How well do first-principles methods describe NpO2F2 (R-3m)?

### Lattice constant c
| source | value | notes |
|---|---|---|
| rev-vdW-DF2 | 15.25 Å | calculated |
| rVV10 | 14.88 Å | calculated |
| measured | 15.79 Å | - |

### Density
| source | value | notes |
|---|---|---|
| r²SCAN+rVV10 | 6.74 g/cm³ | calculated |
| rev-vdW-DF2 | 6.6 g/cm³ | calculated |
| rVV10 | 6.62 g/cm³ | calculated |
| measured | 6.41 g/cm³ | rhombohedral |
| measured | 6.4 g/cm³ | hexagonal |

### Lattice constant a
| source | value | notes |
|---|---|---|
| rVV10 | 4.235 Å | calculated |
| rev-vdW-DF2 | 4.189 Å | calculated |
| measured | 4.178 Å | UO2F2 type |
| measured | 4.185 Å | - |
| measured | 4.17 Å | hexagonal |